DFT results

formula; symmetry; case; theory; remark; result
Ni2Co5Fe(100) slab; I4/mmm, No. 139; 6.9 Å thin film; r²SCAN; -; "mean distance to the nearest neighbour 2.428 Å; distance between the film's outermost nuclei 5.293 Å; shortest distance between two atoms 2.402 Å"
Cs2CaCl2I2; I4/mmm; (100) surface, 5.4 Å film; HSE06; -; electron affinity 1.37 eV
MnTi3O8; Cm, No. 8; -; PET-OMat-S (machine-learned potential); -; volume 12.0 Å³/atom
RbMgRhCl6; P312; (11-20) surface, 6.2 Å film; HSE06; -; "mean distance to the nearest neighbour 2.385 Å; distance between the film's outermost nuclei 6.278 Å; shortest distance between two atoms 2.227 Å"
ordered Rb0.5K2.5As(11-20) slab; P3m1, No. 156; 5.8 Å thin film; HSEsol; -; computed band gap 0.40 eV
CrSc2SbO8; Cmmm, No. 65; -; HSE06; -; "computed widest gap near the Fermi level 1.583 eV; computed gap between filled and empty levels 1.583 eV; largest spin moment on one atom 1.111 μB"
MgSr2Ba6; Cm, No. 8; -; PBEsol; -; computed band gap 0.00 eV
Cu3PtY4; Pmm2, No. 25; -; vdW-DF2; -; volume 23.3 Å³/atom
IrFe2(110) slab; C2/m, No. 12; 10.5 Å thin film; LDA; doubtful: it includes the strain energy of another functional's geometry; surface energy 3.80 J/m2
RuCo2Ni; P-6m2; -; PBEsol+DMFT; -; "largest lasting moment of a d shell in the paramagnet 0.664 μB; largest instantaneous moment of a d shell 1.609 μB"
AlGa2InAs4; I-42m, No. 121; neutral Al vacancy, supercell of 32 atoms; HSE06; -; "computed widest gap near the Fermi level 0.778 eV; computed gap between filled and empty levels 0.000 eV"
Pb3Mg5S4Se2Te2; I4mm, No. 107; -; PBEsol; -; formation energy -0.82 eV/atom